Calculated properties

V_O near the interface of an amorphous Al2O3 layer on bixbyite In2O3(001), a-Al2O3 side, 4.1 Å from interface 2, site with 3 Al nearest neighbors; HSE (remark: one site in one model; this method missed its lab check); isotropic Al-27 hyperfine coupling of the atom with the most spin (charge state +1) 460.5 MHz
near-interfacial O vacancy in the am-Al2O3/ZnO(11-20) heterostructure, a-Al2O3 side, 4.2 Å from interface 2, site with 3 Al nearest neighbors; HSE (remark: one site in one model; this method missed its lab check); isotropic Al-27 hyperfine coupling of the atom with the most spin (charge state +1) 496.9 MHz
O vacancy near the interface of amorphous Al2O3 on monolayer MoS2, a-Al2O3 side, 6.3 Å from interface 2, site with 3 Al nearest neighbors; HSE06+D3(BJ) (remark: one site in one model; this method missed its lab check); isotropic Al-27 hyperfine coupling of the atom with the most spin (charge state +1) 641.8 MHz